Simulation summary

GGA-PBEsol gives CaYCo2Si (space group Imm2, #44) a wavenumber of the lowest-lying optical phonon at the Brillouin zone centre (negative if imaginary) of 130.6 1/cm.

SevenNet-l3i5 (machine-learned potential) gives In2Ti2O7 (space group C2/m, #12) ((001) biaxial strain, ε_∥ = +2%, ε_⊥ = 0) a strain energy of 9.556 meV atom⁻¹ and an average in-plane stress (tensile positive) of 5.168 GPa.

HSE predicts that Mg2Nb2O7 (space group C2/m, #12) (remark: doubtful: it includes the strain energy of another functional's geometry) has a heat of formation of -2.86 eV/atom.

HSE12 predicts that Mg5SSe4 (space group Immm) (remark: doubtful) has an average electron effective mass of 0.29 m_0.

evGW@r2SCAN gives CdZrSi2O7 (space group C2, #5) ([100] axis strained by -4.5%, remaining dimensions unchanged) a theoretical smallest valence-to-conduction band gap at the same k-point of 7.131 eV.

PET-OMat-S (machine-learned potential) predicts that Ir5CoNi2 (space group I4/mmm, #139) has a cell volume per atom of 13.3 Å³ per atom.

HSE gives Ru3CoNiAl5 (space group P4mm, #99) (P = 8 GPa) a DOS near E_F (about ±0.2 eV) of 0.287 states/eV per atom.

PET-OMat-S (machine-learned potential) gives Pu2Pt2Ge (space group P4/mbm) (remark: not the ground state) a Hill shear modulus of 27.49 GPa, a Hill Young's modulus E_H of 75.69 GPa, a C11 of 122.4 GPa, a C12 of 81.48 GPa, a C13 of 93.92 GPa and a C33 of 146.4 GPa.